{"formula": "Ba3MgS3Te2", "sg": "P6_3/mcm", "xc": "r²SCAN+rVV10", "net magnetization [Bohr magnetons per atom]": 0.00}
{"formula": "Ba2PtSr", "sg": "P3m1", "xc": "r²SCAN", "net magnetization [Bohr magnetons per atom]": 0.00}
{"formula": "Ga7V3Zn2", "sg": "P4/mmm", "xc": "r²SCAN", "remark": "the magnetic order is undecided", "net magnetization [Bohr magnetons per atom]": 0.04}
{"formula": "In2MnTa3", "sg": "P4mm", "xc": "r²SCAN", "net magnetization [Bohr magnetons per atom]": 0.00}
{"formula": "Ba2AgInTe4", "sg": "I-42m", "xc": "r²SCAN", "net magnetization [Bohr magnetons per atom]": 0.00}
{"formula": "PdSnTe2Zr2", "sg": "P-4m2", "xc": "r²SCAN", "net magnetization [Bohr magnetons per atom]": 0.00}
{"formula": "Al3GePt4", "sg": "R3", "xc": "r²SCAN", "net magnetization [Bohr magnetons per atom]": 0.00}
{"formula": "KP3Zn4", "sg": "R-3m", "xc": "r²SCAN", "net magnetization [Bohr magnetons per atom]": 0.00}
{"formula": "CsPt3", "sg": "P6_3/mmc", "xc": "GGA-PBE", "net magnetization [Bohr magnetons per atom]": 0.00}
{"formula": "BaPd", "sg": "Fm-3m", "xc": "r²SCAN+rVV10", "net magnetization [Bohr magnetons per atom]": 0.00}
{"formula": "β-copper(I) tetraiodomercurate(II)", "xc": "HSE06+D3", "net magnetization [Bohr magnetons per atom]": 0.00}
{"formula": "BaBrOTl", "sg": "Pmmn", "xc": "rev-vdW-DF2", "net magnetization [Bohr magnetons per atom]": 0.00}